Computed values

Within TPSS, Mg2GeO4 (space group C2/m) (on the lattice of Mg2SnO4) (remark: doubtful: a control may not isolate what it is meant to, or may not be quite as described) is found to have a mean electron mass of 0.32 m_e. N (space group C2/c) (at 4 gigapascals) was studied in BEEF-vdW, where its mean electron mass equals 1.74 m_e.